amorphous InGaZnO4 of low density (5.53 g/cm³), Zn atom (bonded to 4 O; 3.97 Å from the defect) at an O vacancy (charge +2; the missing O was bonded to 1 In, 1 Ga and 2 Zn; nearest metals Ga at 2.4 Å, In at 2.5 Å, Zn at 2.5 Å, Zn at 2.8 Å and Ga at 3.2 Å) by LAK on r2SCAN geometries (remark: such values missed their lab check; a learned potential made the glass; the sign means little, as η is near 1) → ⁶⁷Zn quadrupolar coupling constant C_Q 16.4 MHz